Crystal & Space group & System & Functional & Remark & Result \\
\hline
Cu2CrGeSe4 & I-42m & - & BLYP & - & density of states within about 0.2 eV of the Fermi energy 0.480 states/eV per atom; spin polarisation in the vicinity of the Fermi level 68.12 %; largest single-site spin moment (m_max) 3.736 Bohr magnetons \\
Lu3In5 & No. 65 & - & LDA & doubtful: it includes the strain energy of another functional's geometry & formation energy per atom -0.42 eV atom⁻¹ \\
VSnSe2Te2 & No. 10 & - & rVV10 & not the ground state & lowest optical phonon frequency at Γ (imaginary shown as negative) 39.54 cm-1 \\
TaW3S4Se4 & No. 44 & (010) in-plane biaxial strain of -2.4% & rVV10 & - & density of states within about 0.4 eV of the Fermi energy 0.349 states/eV per atom; strain energy 17.27 meV per atom; average in-plane stress (tensile positive) -5.721 GPa \\